Calculations on CaCo2As2 (101) (I4/mmm) (3.7-Å-thick slab) with LDA yield an electronic DOS in a window of about ±0.2 eV centered on the Fermi energy of 0.759 states/eV per atom and a maximum atom-resolved spin moment of 0.000 Bohr magnetons.